- monoclinic HfTi$_{2}$N$_{3}$ (P2/m), S substituting for N (S$_{\mathrm{N}}$) (site 4 of 4), 1-in-12 replacement: r²SCAN+rVV10 substitution energy 2.9 eV
- orthorhombic SnSi$_{5}$Ge$_{6}$ (Pmm2), P substituting for Ge (P$_{\mathrm{Ge}}$) (site 4 of 4), 1-in-12 replacement: PBEsol (remark: doubtful) substitution energy 0.1 eV
- trigonal WSiC$_{2}$ (P3m1), Nb substituting for W (Nb$_{\mathrm{W}}$) (site 1 of 2), 1-in-8 replacement: PBE (remark: doubtful: it includes the strain energy of another functional's geometry) substitution energy -0.8 eV
- Mg2PdAg (P4/mmm), Li substituting for Ag, 1 in 8: MACE-MPA-0 (machine-learned potential) substitution energy 0.2 eV
- trigonal Al$_{2}$GaP$_{3}$ (P3m1), Si substituting for Al (Si$_{\mathrm{Al}}$) (site 2 of 2), 1-in-8 replacement: PBEsol (remark: doubtful: it includes the strain energy of another functional's geometry) substitution energy 1.5 eV
- trigonal tellurium (P3$_{1}$21), Sb on a lattice site (Sb$_{\mathrm{Te}}$), 1-in-27 replacement: PBE substitution energy 0.0 eV
- MgCuSn (F-43m), Al substituting for Mg, 1 in 8: PBEsol substitution energy 0.3 eV
- InAs (Pa-3), Zn substituting for In, 1 in 16: PBEsol substitution energy 0.3 eV
- tetragonal zinc aluminate (I4$_{1}$/amd), Ga substituting for Zn (Ga$_{\mathrm{Zn}}$), 1-in-4 replacement: PBEsol substitution energy 1.7 eV
- InB2N3 (P3m1), Zn substituting for In (site 2 of 2), 1 in 8: r²SCAN+D3(BJ) substitution energy -1.9 eV
- cubic selenium (Pm-3m), I on a lattice site (I$_{\mathrm{Se}}$), 1-in-64 replacement: SCAN (remark: doubtful: it includes the strain energy of another functional's geometry) substitution energy 0.5 eV
- tetragonal ordered MgS$_{0.5}$Se$_{0.5}$ (I-4m2), Cl substituting for S (Cl$_{\mathrm{S}}$), 1-in-8 replacement: PBE substitution energy 1.5 eV